{"compound": "As₂PtSrZn", "space_group": "I4̄m2", "method": "PET-MAD-S 1.6 (machine-learned potential)", "volume per atom [Å^3/atom]": 20.8}
{"compound": "C₆H₄S₄", "space_group": "P2₁/c", "system": "pressurized to 4.5 GPa", "method": "r2SCAN+D3(BJ)", "unit-cell edge length a [Å]": 12.93, "unit-cell edge length b [Å]": 3.574, "cell length c [Å]": 17.10, "crystallographic density Dx [g/cc]": 2.151, "⟨dNN⟩ [Å]": 1.302, "min. C–1NN distance [Å]": 1.076}
{"compound": "NbSe₃TeZr", "space_group": "Pm", "system": "(001) plane strained biaxially by +1.5%", "method": "r2SCAN+rVV10", "first-shell Te bond distance (max.) [Å]": 2.902, "strain along the (001) plane normal [%]": -0.765}
{"compound": "Ti5Rh4Al", "space_group": "P4/mmm", "method": "r2SCAN+rVV10", "formation energy from the elements [eV/atom]": -0.69}
{"compound": "Al₂CuTi₂", "space_group": "R3m", "method": "r2SCAN meta-GGA", "volume per atom [Å^3/atom]": 15.7}
{"compound": "Ca5MgIr2O12", "space_group": "P1", "method": "r2SCAN meta-GGA", "remark": "doubtful", "harmonic mean of the directional hole effective masses [m_e]": 2.649}
{"compound": "C₄Hf₃Nb₂", "space_group": "C2/m", "method": "DFT (PBEsol)", "average DOS within approximately ±0.2 eV of the Fermi level [states/eV per atom]": 0.288}
{"compound": "CN₃NbV₃", "space_group": "P3m1", "system": "lattice parameters set to NbMo₃CN₃ values", "method": "DFT (PBEsol)", "calculated E_gap [eV]": 0.00}
{"compound": "CaZn", "space_group": "Pnma", "method": "DFT (PBEsol)", "average DOS within approximately ±0.2 eV of the Fermi level [states/eV per atom]": 0.777}
{"compound": "Al₅Co₄Pt", "space_group": "P4/mmm", "system": "(001) plane strained biaxially by +1.6%", "method": "SevenNet-l3i5 (machine-learned potential)", "E_strain [meV atom⁻¹]": 3.445, "direction-averaged in-plane stress σip (positive for tension) [GPa]": 2.877}
{"compound": "O₁₀Sr₄Ti₃", "space_group": "I4/mmm", "system": "pressurized to 9 GPa", "method": "DFT (PBEsol)", "volume per atom [Å^3/atom]": 11.9}
{"compound": "1T-SiTe₂", "method": "r2SCAN+rVV10", "formation energy from the elements [eV/atom]": 0.04}